{"formula": "reaction Ru(acac)* + H* → Ru* + Hacac* on Ru(0001)", "case": "Hacac: acetylacetone (enol), acac: acetylacetonate", "xc": "rev-vdW-DF2", "remark": "this method puts whole depositions too far uphill", "reaction energy (each species adsorbed separately) [eV]": 0.36}